Computed values

BC2V6 in R-3, rhombohedral by PBEsol -> density of states within about 0.4 eV of the Fermi level 0.740 states/eV per atom, energy of mixing from CV2 and BV2 in the P-3m1 structure 3.987 meV/atom
LaNb2Al4 in I4/mmm, V substituting for Nb, 1 in 8 by SCAN+rVV10 -> density of states within about 0.4 eV of the Fermi level 0.700 states/eV per atom
skutterudite NdRu4Sb12, Pd on the Ru site (Pd(Ru)), 12.5% Pd-doped by PBEsol+SOC -> density of states within about 0.4 eV of the Fermi level 0.507 states/eV per atom, net spin moment of the cell 6.115 μB, largest spin moment on one atom 3.124 μB, largest orbital moment on one atom, in size 1.964 μB
ScPd6PbGe in P-6 by WC -> density of states within about 0.4 eV of the Fermi level 0.346 states/eV per atom